Simulation summary

When cubic Tm3InN in Pm-3m, No. 221 is calculated with r2SCAN meta-GGA (remark: 4f moments left out), the magnetic moment per atom is 0.00 μB per atom.
When the (110) surface of Pt6ZnSb in Fm-3m is calculated with DFT (PBEsol), the γ_surf is 1.79 J m⁻².